First-principles data

underdense amorphous InGaZnO<sub>4</sub> of density 4.75 g/cm³, Zn atom (bonded to 4 O; 3.53 Å from the defect) at an O vacancy holding two H (charge +2; as one H on metal and a hydroxyl; the missing O was bonded to 1 In, 1 Ga and 1 Zn; nearest metals Ga at 1.8 Å, In at 2.1 Å, Zn at 2.6 Å, Ga at 3.1 Å and Zn at 3.8 Å) / r2SCAN (remark: not checked against measurements; a learned potential made the glass; without the cell's charged background, about 0.2 eV higher per unit of positive charge; with the core hole its sign may differ) / initial-state Zn 1s binding-energy shift (relative to its element's mean in the defect-free film) -0.03 eV / initial-state Zn 1s binding-energy shift (relative to the same atom without the defect) -0.09 eV